Calculated properties

HSE06 run on TiO [P-62m], Na substituting for Ti (6-fold site), 1 in 18 (remark: doubtful: it includes the strain energy of another functional's geometry) finished: substitution energy = 2.3 eV
r2SCAN run on MnPtF₆ [R3̄, No. 148], (101̄0) facet, thickness t = 7.6 Å (remark: not the ground state) finished: net moment = 0.5 μB/atom